DFT results

RbMg4Sb3 (No. 123), at 8 GPa
functional: LC-ωPBE+SOC
lowest optical phonon at the zone centre (negative if imaginary): 74.26 cm⁻¹

B6PAs3Sb2 (No. 156)
functional: r2SCAN
lowest optical phonon at the zone centre (negative if imaginary): 68.41 cm⁻¹
mean lattice thermal conductivity at 300 K: 231.1 W/(m K)
lattice thermal conductivity across the c axis at 300 K: 310.3 W/(m K)
mean lattice thermal conductivity at 300 K with a single isotope of each element: 274.2 W/(m K)

Ni6SnSb (No. 187)
functional: SevenNet-l3i5 (machine-learned potential)
lowest optical phonon at the zone centre (negative if imaginary): 87.05 cm⁻¹

CoB (P63/mmc)
functional: HISS
lowest optical phonon at the zone centre (negative if imaginary): 290.9 cm⁻¹

PdNiSn4 (No. 123), at 2 GPa
functional: PET-OMat-S (machine-learned potential)
lowest optical phonon at the zone centre (negative if imaginary): 53.50 cm⁻¹

ScRuNiSn (No. 216)
functional: PBEsol
lowest optical phonon at the zone centre (negative if imaginary): 151.6 cm⁻¹

Zn2HfO4 (No. 12), -0.5% biaxial strain in the (010) plane
functional: PBEsol
lowest optical phonon at the zone centre (negative if imaginary): 78.10 cm⁻¹

MnTe2 (No. 164), on the lattice of VTe2
functional: rVV10
lowest optical phonon at the zone centre (negative if imaginary): 94.70 cm⁻¹

NbNiSn (No. 216), at 3 GPa
functional: PBEsol
lowest optical phonon at the zone centre (negative if imaginary): 202.0 cm⁻¹

Hg4ZnSe4Te (Imm2)
functional: PBEsol
lowest optical phonon at the zone centre (negative if imaginary): 18.50 cm⁻¹

Sn2Cd2Se3Te (No. 6), on the lattice of Zn2Cd2Se3Te
functional: r2SCAN
lowest optical phonon at the zone centre (negative if imaginary): 25.26 cm⁻¹

OsPt2 (No. 164)
functional: BEEF-vdW
lowest optical phonon at the zone centre (negative if imaginary): 74.57 cm⁻¹

SnFe3Ge2 (No. 191)
functional: r2SCAN
lowest optical phonon at the zone centre (negative if imaginary): 68.45 cm⁻¹

V3Cu (No. 65), at 20 GPa
functional: HSEsol
lowest optical phonon at the zone centre (negative if imaginary): 100.6 cm⁻¹

NaAlAsH (No. 186), at 12 GPa
functional: PET-MAD-S 1.6 (machine-learned potential)
lowest optical phonon at the zone centre (negative if imaginary): 96.71 cm⁻¹

Ga5N2As3 (No. 44)
functional: PET-MAD-S 1.6 (machine-learned potential)
lowest optical phonon at the zone centre (negative if imaginary): 74.62 cm⁻¹

zinc-blende HgSe (F-43m), -2% biaxial strain in the (110) plane
functional: PBEsol+D3
lowest optical phonon at the zone centre (negative if imaginary): 139.1 cm⁻¹

RbZn2AlS4 (No. 121)
functional: PBEsol
lowest optical phonon at the zone centre (negative if imaginary): 56.83 cm⁻¹
mean electronic relative permittivity: 5.737
long-wavelength refractive index (mean over directions): 2.395

CuNiGe3O8 (No. 8)
functional: HSE06
lowest optical phonon at the zone centre (negative if imaginary): 158.2 cm⁻¹

CuAgHgSiSeTe3 (P1)
functional: PET-OMAD-S (machine-learned potential)
lowest optical phonon at the zone centre (negative if imaginary): 22.95 cm⁻¹

B19 WIr, -2.25% biaxial strain in the (010) plane, other dimensions held
functional: HSE06
lowest optical phonon at the zone centre (negative if imaginary): 91.22 cm⁻¹

HfCo4Pt (No. 216)
functional: r2SCAN
lowest optical phonon at the zone centre (negative if imaginary): -59.05 cm⁻¹

CoGe (No. 62)
functional: PET-OMAD-S (machine-learned potential)
lowest optical phonon at the zone centre (negative if imaginary): 105.8 cm⁻¹

Sn2Ge2SSe3 (No. 160), +1.5% uniaxial strain along [11-20], other dimensions held
functional: r2SCAN
lowest optical phonon at the zone centre (negative if imaginary): 35.79 cm⁻¹